Simulation summary

YTi2Ir2(1 0 0) (space group I4/mmm, no. 139), 6.3 Å thick film | r2SCAN+SOC | vacuum work function: 3.92 eV
RuIr5 (space group P4/mmm), (110) surface, 3.8 Å film | DFT-PBEsol | vacuum work function: 5.71 eV
Cr2B (space group I4/mcm), (101) surface, 11.4 Å film | MVS | vacuum work function: 4.27 eV [experimental value: Cr2B (phase not stated): work function = 2.58 eV (298 K)]
RbScF2Cl2 (space group P4/mmm, no. 123) | DFT (LDA) | C44: 16.16 GPa | Poisson's ratio from the Hill-averaged bulk and shear moduli: 0.283 | longitudinal acoustic velocity (polycrystalline average): 5.423 km s⁻¹ | vt (polycrystal): 2.985 km s⁻¹ | Debye temperature ΘD from the average sound velocity: 354.8 K
CrMn2Ni (space group P4/mmm, no. 123), W_Cr, 1-in-8 replacement | DFT-PBEsol (remark: doubtful) | cell parameter a: 2.908 Å | c lattice constant: 5.431 Å | avg. dopant–NN distance (14 neighbors): 2.653 Å | change in average atomic volume: 1.243 %
Y6PdCu5 (space group Cmmm, no. 65), Pt_Cu (site 2 of 3), 1-in-15 replacement | DFT-r2SCAN | ΔE_sub: -2.22 eV
MgSc3Ru2(1 1 0) (space group P4/mmm, no. 123), 9.1 Å thick film | DFT-r2SCAN | vacuum work function: 3.88 eV
TaMo8(1 1 0) (space group I4/mmm, no. 139), 6.7 Å thick film | EAM (force field) | surface formation energy: 2.10 J m-2